1. LaAu (space group Pm$\bar{3}$m), (110) slab, film thickness 15.8 Å: DFT (PBEsol) mean nearest-neighbour distance 3.078 angstrom, geometric slab thickness excluding atomic radii 13.34 angstrom, minimum distance between any two atoms 3.037 angstrom